Calculated properties

Q: What does rev-vdW-DF2//r2SCAN+rVV10 give for the reaction SiCl4 → SiCl3* + Cl* (dissociative adsorption) on bare anatase TiO2(101) (1.16 nm² cell) (remark: not checked against measurements)?
A: The adsorption energy before reaction (negative if bound) is -0.55 eV and the reaction energy (from the separated reactants to the product) is -1.35 eV.

Q: What does DD-RSH-CAM give for the point defect Pt_Mg in Mg1 Se4 Zn3 [P4̄3m, No. 215] (chemically ordered alloy)?
A: The distance from the Pt atom to its nearest neighbour, Se (charge -2) is 2.42 Å and the displacement of the Pt atom from the lattice site (charge -2) is 0.71 Å.

Task: estimate the r2SCAN+rVV10//rev-vdW-DF2 result for the reaction Al(C2H5)3* → Al(C2H5)2* + C2H5* on Al/Sc-terminated Al3Sc(111) precovered with 6.9 Cl per nm² (1.16 nm² cell) (remark: the same calculation in rev-vdW-DF2 missed its lab check on clean surfaces' barriers; the layer rearranges into a higher form than its reference, and a lower one may exist; any barrier to entering the layer is left out).
Answer: energy of the transition state relative to the gas-phase reactant -0.59 eV

Task: estimate the LAK with a full core hole on r2SCAN geometries result for the mean spectrum of 8 random O atoms in amorphous In-Ga-Zn oxide (In:Ga:Zn = 2:2:1) (defect-free, quenched sample 5, 1 eV broadening, energy scale calibrated to ZnO's measured peak) (remark: not checked against measurements; a learned potential made the glass).
Answer: peak cross-section of the O K-edge absorption (the only peak) 0.98 Mb

Q: What does rev-vdW-DF2 give for Si₂H₆* → 2 SiH₃* on the Si-terminated HfSi(210) surface (b < c < a) (remark: not checked against measurements; an adsorbate has partly split)?
A: The reaction energy (each species adsorbed separately) is -0.07 eV.

Q: What does HSE06-D3(BJ)//r2SCAN+rVV10 give for the ligand transfer F* + BCl3 → Cl* + BFCl2, which hands Cl to a top Ba atom (originally bonded to 7 F) on BaF₂(111) facet (1.48 nm² surface cell) (remark: r2SCAN+rVV10 missed its lab check on barriers; a lower path may exist; the saddle may be that of another motion)?
A: The activation barrier (from the adsorbed state) is 0.44 eV, the transition-state energy (relative to the separated reactants) is -1.34 eV and the reverse barrier (from an intermediate) is 0.09 eV.

Task: estimate the HSE result for the point defect Ruᵢ in 4H-SiC (4H polytype, charge +1, spin 1/2, about Cs symmetry, nucleus: Ru with 6 Si at 2.14 to 2.63 Å and 6 C at 2.19 to 2.35 Å, part of the defect and with the most spin) (remark: not checked against measurements).
Answer: quadrupole coupling eQVzz/h of ¹⁰¹Ru -106 MHz and field-gradient asymmetry η 0.19

Task: estimate the optB88-vdW on rev-vdW-DF2 geometries result for an ordered monolayer of the phosphonic acid C18H39O3P (R-PO(OH)2 → RPO3H* + H*, R = octadecyl, H* on a surface anion) on bare (101̄0) surface of AlN (surface density 4.32 molecules per nm², 2 in each cell) (remark: this kind of calculation missed its lab check; such changes were mostly too negative; protons moved, so the layer isn't quite the equation's product; the molecules pull a cation off the surface, and may etch it).
Answer: change in work function on coating (the step in the vacuum level, with no band bending) -1.19 eV

Q: What does rev-vdW-DF2 give for the band of the antisymmetric Ga-N stretch of N bonded to two C and two Ga (mixed with the skeletal bend at N bonded to two C and two Ga; skeletal bend at Ga bonded to N and three O; one mode per cell) at the reacting site after the step SiMe3(NMe2) → SiMe3* + NMe2* on bare beta-Ga₂O₃ (010) (cell area 1.4 nm²) (remark: such values missed their lab check in r2SCAN+rVV10; the product may have lower forms)?
A: The harmonic wavenumber is 485 cm-1.

Task: estimate the r2SCAN molecular dynamics result for the recoil ejection of MoBr from the surface of initially bare Mo(110), then modified (added Br: 3.6 per nm²) (kick along the outward normal to the group MoBr as a whole with ligands that it shared with its neighbours, which has 10 Mo-Mo and 2 Br-Mo bonds to the surface and whose Mo lies 2.07 Å below the highest atom, 0.84 nm² cell at 0 K, one trajectory after a recoil of 9.744 eV).
Answer: magnetic moment within the MoBr's atomic spheres (at 16.39 fs) 0.00 μB, magnetic moment within the MoBr's atomic spheres (at 34.19 fs) 0.00 μB, magnetic moment within the MoBr's atomic spheres (at 53.6 fs) 2.41 μB, magnetic moment within the MoBr's atomic spheres (at 75.13 fs) 3.22 μB, magnetic moment within the MoBr's atomic spheres (at 99.18 fs) 3.51 μB and magnetic moment within the MoBr's atomic spheres (at 130.12 fs) 3.70 μB

Task: estimate the HSE result for the (Si_La–Oᵢ) defect complex in hexagonal La₂O₃ [P3̄m1, No. 164] (charge 0, spin 1/2, about C1 symmetry, nucleus: O with 1 Si at 1.66 Å and 3 La at 2.63 to 2.79 Å, 4.63 Å from the atom with the most spin) (remark: this charge is never the stable one).
Answer: isotropic ¹⁷O hyperfine coupling a -2.76 MHz, axial ¹⁷O hyperfine coupling b (A∥ = a + 2b) -3.16 MHz, quadrupole coupling eQVzz/h of ¹⁷O -3.28 MHz, field-gradient asymmetry η 0.29, net spin on the atom (in its Voronoi cell) 0.017 electrons and net p spin on the atom (in its PAW sphere) 0.015 electrons

Q: What does optB86b-vdW on r2SCAN geometries give for the point defect Zn_Ir in Ir1 O2 [P4₂/mnm, No. 136] (chemical potentials bounded by the elemental phases or spontaneous vacancy formation, competing compounds not considered) (remark: not checked against measurements)?
A: The solution energy (Ir-rich, Zn from bulk Zn) is -1.03 eV and the solution energy (O-rich, Zn from bulk Zn) is -3.87 eV.

Task: estimate the GGA-PBEsol result for diffusion of the N vacancy along the Σ3 (111)[1-10] symmetric tilt grain boundary in rock-salt TiN (remark: not checked against measurements).
Answer: migration barrier (along [1-10]) 3.21 eV, migration barrier (along [11-2]) 3.21 eV, migration barrier in the easiest direction minus the bulk's -0.50 eV and migration barrier in the easiest direction minus the bulk's, plus the segregation energy -0.55 eV

Task: estimate the r2SCAN+rVV10//rev-vdW-DF2 result for HCOO adsorbate on Ru(0001) predosed with 2.9 tmm per square nanometre (1.02 nm² cell, tmm: trimethylenemethane) (remark: the same calculation in rev-vdW-DF2 missed its lab check on clean surfaces).
Answer: formation energy (against H2O(g), CH4(g) and H2(g)) 0.93 eV and change in adsorption energy from the clean surface (positive if weaker) 0.20 eV

Q: What does RPBE on r2SCAN+rVV10 geometries give for a shorted capacitor of wurtzite Al0.67Sc0.33N (0001) on Mo(110) and under Ti-ended TiN(111) (8 cation planes thick, ordered alloy with zigzag chains of the rarer cation, bcc Mo and rock-salt TiN strained to fit the film, abrupt single-domain model) (remark: not checked against measurements; the top electrode is strained by up to 5.6%; such voltages were far off in lab checks, mostly with the wrong sign)?
A: The built-in voltage (top electron barrier minus bottom, at zero displacement field) is -0.03 V.

Task: estimate the PBE0-D3(BJ) on r2SCAN+rVV10 geometries result for one CH4 molecule in amorphous TiSi2O6 (remark: not checked against measurements; a learned potential made the glass; in some cells a lower path may be missing, or counted from a lower form of the glass).
Answer: barrier to diffusion (highest point of the easiest path through the glass, relative to the lowest site, median over 5 cells) 1.96 eV

Task: estimate the optB86b-vdW on r2SCAN geometries result for tantalum diffusion by exchange with a vacancy in Mo3 Si1 [Pm3̄n, No. 223] (substitutional on the Mo site, paired with a Mo vacancy, chemical potentials limited by the elemental phases or spontaneous vacancy formation, competing compounds neglected) (remark: the same calculation in r2SCAN missed its lab check; an upper bound; diffusion in real samples may be far faster).
Answer: activation energy of diffusion with equilibrium vacancies (Mo-rich) 5.24 eV and activation energy of diffusion with equilibrium vacancies (Si-rich) 4.84 eV

Task: estimate the rev-vdW-DF2 on r2SCAN+rVV10 geometries result for the reaction Si-Si + H2S → Si-SH + H-Si of one molecule with one Si-Si bond in a-Si:H with C_H = 10 at.% (simulation cell: H₁₂Si₁₀₈) (at one typical 2.29 Å bond, attacked Si bonded to 1 H and 3 Si, leaving Si bonded to 4 Si at 103°, 113° and 123° to the bond) (remark: barely checked against measurements; a learned potential made the glass; probably about 0.2 eV too low, to judge by coupled cluster on molecules; the attacked bond doesn't fully break).
Answer: activation barrier (from the molecule's lowest state beside the bond) 1.23 eV

Task: estimate the ωB97M-V/SMD//B3LYP-D4 with 12 explicit outer waters result for the reaction [Hf(OH)₄(H₂O)₂] + C₅H₂F₆O₂ ⇌ [Hf(C₅HF₆O₂)(OH)₃(H₂O)] + 2 H₂O in aqueous solution (ligand, in any protonation state: hexafluoroacetylacetonate) (remark: not checked against measurements, and ωB97M-V/SMD's mean absolute error on binding constants is 2.5 log units).
Answer: log10 of the equilibrium constant at 25 °C 9.8 and standard Gibbs energy of reaction at 25 °C -56.1 kJ/mol

Q: What does RPBE//rev-vdW-DF2 give for the reaction Ir(C2H4)2(acac)* → Ir(C2H4)2* + acac* on Ir(211) precovered with 4.4 Al per nm² (1.82 nm² cell, acac: acetylacetonate) (remark: the barrier may be far too high, as the path may not begin at the reactant's lowest pose; no saddle was found on the path; the clean surface's value is doubtful)?
A: The energy of the proposed path's top less that on the clean surface, both relative to the gas is -0.04 eV.

Q: What does rev-vdW-DF2 give for Zr(cyclo[C(CH3)CHCCHCH]) adsorbed on Al-terminated D023-ZrAl3(110)?
A: The net Bader charge on the adsorbate is -0.07 e, the work function change on adsorption (one adsorbate per 1.47 nm²) is -0.29 eV and the highest harmonic wavenumber of the adsorbate is 3124 cm-1.

Task: estimate the rev-vdW-DF2 result for an ordered monolayer of the carboxylic acid C12H25NO2 (R-COOH → RCOO* + ½ H2, R = 11-aminoundecyl) on adsorbate-free Ni(111) surface (surface density 4.81 molecules per nm², 1 in each cell).
Answer: number of gauche bonds in the tails 0 per cell, mean number of bonds to the surface 2 per molecule and mean bond length from the molecule's O to the surface's Ni 1.94 Å

Task: estimate the LAK on r2SCAN geometries result for InSb (F-43m) with Si on 3.12% of the In sites (4.5×10²⁰ cm⁻³) (periodic array of neutral dopants, at the undoped r2SCAN+rVV10 lattice, no spin-orbit coupling) (remark: not checked against measurements).
Answer: shift of the valence band edge on doping (aligned at the host's cores) -0.046 eV, spectral weight kept by the valence band edge 98 %, share of the valence band edge on Si 0.2 %, shift of the conduction band edge on doping (aligned at the host's cores) -0.170 eV, spectral weight kept by the conduction band edge 87 % and share of the conduction band edge on Si 3.6 %

Q: What does binary-encounter-Bethe (BEB) theory on G0W0 levels//ωB97X-D3(BJ) give for gaseous PF2Cl (name: chlorodifluorophosphine) (remark: this method missed its lab check)?
A: The peak total electron-impact ionization cross section is 8.15 Å².